Computed values

- NbFeGe [Amm2]: r2SCAN modulus of elasticity in shear 86.0 GPa, Young's modulus (Y) 221 GPa, lateral contraction ratio ν 0.29, density 8.36 g cm⁻³, B 173 GPa, A_U 0.66
- Ta2Nb2C3 [No. 12]: r2SCAN modulus of elasticity in shear 157 GPa, Young's modulus (Y) 394 GPa, lateral contraction ratio ν 0.25, density 11.1 g cm⁻³, B 266 GPa, A_U 0.16
- LaCo2SnSb [No. 129]: r2SCAN modulus of elasticity in shear 43.5 GPa, Young's modulus (Y) 114 GPa, lateral contraction ratio ν 0.31, density 8.26 g cm⁻³, B 103 GPa, A_U 0.15
- Lu2MnSe4 [No. 227]: r2SCAN+rVV10 modulus of elasticity in shear 22.3 GPa, Young's modulus (Y) 59.9 GPa, lateral contraction ratio ν 0.34, density 6.55 g cm⁻³, B 62.8 GPa, A_U 0.51
- NaCl-type protactinium nitride: r2SCAN modulus of elasticity in shear 101 GPa, Young's modulus (Y) 265 GPa, lateral contraction ratio ν 0.31, density 13.5 g cm⁻³, B 234 GPa, A_U 0.65
- BaCdS2 [No. 62]: r2SCAN+rVV10 modulus of elasticity in shear 23.2 GPa, Young's modulus (Y) 59.9 GPa, lateral contraction ratio ν 0.29, density 4.95 g cm⁻³, B 46.6 GPa, A_U 0.52
- Ca2Ni3CuSi4 [No. 115]: r2SCAN modulus of elasticity in shear 56.8 GPa, Young's modulus (Y) 147 GPa, lateral contraction ratio ν 0.29, density 4.74 g cm⁻³, B 116 GPa, A_U 0.47
- Ba2Sr2As2O [No. 139]: r2SCAN+rVV10 modulus of elasticity in shear 31.3 GPa, Young's modulus (Y) 77.5 GPa, lateral contraction ratio ν 0.24, density 4.99 g cm⁻³, B 48.9 GPa, A_U 0.30